Q: What does r2SCAN+rVV10 give for Ti2CrMo in P4/mmm, no. 123 (on the lattice of V2CrMo)?
A: The magnetic moment is 0.58 Bohr magnetons per atom.

Q: What does PET-OMat-S (machine-learned potential) give for Ta2Ru3CrN6 in C2/m?
A: The B_0 is 251 GPa.

Task: estimate the rev-vdW-DF2 result for Zr2Se3Te in C2/m (+1.5% uniaxial strain along [010]).
Answer: theoretical E_gap 0.00 eV

Q: What does PBEsol give for CuInSe2 in C2/m, no. 12 (P2/m order with 50% unlike pairs)?
A: The mass per unit volume is 7.112 g/cm^3 and the average nearest-neighbor distance is 2.648 Å.
When CuInSe2 (I-42d) is measured, the density is 5.65 g/cm³ (298 K).

Q: What does r2SCAN give for BAlN2 in Pca21 (+1.5% biaxial strain in the (001) plane)?
A: The volume is 8.0 Å³ per atom.

Task: estimate the CAM-B3LYP result for 1T-PtS2.
Answer: theoretical lowest direct band-gap energy E_dir 4.104 eV

Q: What does PET-OMat-S (machine-learned potential) give for Au2Ge in Fm-3m, no. 225?
A: The B_0 is 93 GPa.

Task: estimate the revTPSS result for InAl6Sb7 in R3, no. 146.
Answer: average electron effective mass 0.30 m0

Q: What does LDA give for Fe2Ni9Pb in P4/mmm, no. 123 (remark: doubtful: it includes the strain energy of another functional's geometry)?
A: The formation energy per atom is 0.06 eV/atom.

Task: estimate the GW (G₀W₀@r2SCAN) result for Cd5HgS3TeSe2 in Cm, no. 8 (-2.4% biaxial strain in the (001) plane).
Answer: theoretical lowest direct band-gap energy E_dir 1.034 eV

Q: What does r2SCAN give for MnNi2 in C2/m, no. 12 (+2.25% uniaxial strain along [010], other dimensions held)?
A: The average nearest-neighbor distance is 2.508 Å, the minimum distance from Mn to its nearest neighbors is 2.541 Å and the d_max from Mn to its first coordination shell is 2.583 Å.

Q: What does HISS+SOC give for TaCo2Al5 in I4/mmm, no. 139 (at 6 GPa)?
A: The volume is 12.8 Å³ per atom.

Task: estimate the LDA result for ordered ZnSe0.125Te0.875 in Pmm2, no. 25.
Answer: orientationally averaged effective hole mass (harmonic average) 0.205 m0

Task: estimate the PBEsol result for Rh4LiGaGe2 in P4/mmm, no. 123.
Answer: near-Fermi-level density of states (DOS, window half-width ≈ 0.2 eV) 0.430 states/eV per atom

Q: What does r2SCAN give for LuIn2Ga2N5 in Immm, no. 71?
A: The mass per unit volume is 8.797 g/cm^3, the average nearest-neighbor distance is 2.194 Å, the lattice parameter a is 3.166 Å, the lattice parameter b is 4.627 Å, the lattice parameter c is 15.83 Å and the average distance from the Lu site to its 6 nearest neighbors is 2.333 Å.

Task: estimate the MS2 result for VBAsO in P4/nmm, no. 129.
Answer: near-Fermi-level density of states (DOS, window half-width ≈ 0.2 eV) 0.310 states/eV per atom, spin polarisation near the Fermi level 80.59 % and largest local magnetic moment (spin contribution) 2.284 μB

Task: estimate the evGW0@r2SCAN result for LiIn5S4Se4 in P-42m (-2% uniaxial strain along [110]).
Answer: theoretical lowest direct band-gap energy E_dir 2.335 eV

Q: What does PBEsol give for Mg2GeSiO6 in Cc, no. 9 (-1.2% uniaxial strain along [001])?
A: The volume is 10.5 Å³ per atom.

Q: What does HSE06+D3 give for AsS2 in C2/m, no. 12?
A: The theoretical lowest direct band-gap energy E_dir is 2.258 eV and the orientationally averaged effective hole mass (harmonic average) is 0.391 m0.

Q: What does HSE06 give for Pb4SnS2Se3 in R3m?
A: The theoretical E_gap is 0.58 eV.

Task: estimate the LDA result for Nb2Co3Cu in R-3m, no. 166 (+2% biaxial strain in the (10-10) plane).
Answer: near-Fermi-level density of states (DOS, window half-width ≈ 0.2 eV) 1.486 states/eV per atom

Task: estimate the PBEsol+D3(BJ) result for InAl3S4 in P63mc (+1% biaxial strain in the (0001) plane).
Answer: theoretical E_gap 1.32 eV

Q: What does PBEsol give for PbBi2O4 in C2/m, no. 12 (remark: doubtful)?
A: The mean electronic dielectric constant ε_∞ is 7.287 and the direction-averaged n(0) is 2.699.

Q: What does PBEsol give for KNaAl2Ge2 in P4mm, no. 99 (at 6 GPa)?
A: The minimum optical phonon frequency ω_min at the Γ point (imaginary modes negative) is 76.62 cm⁻¹.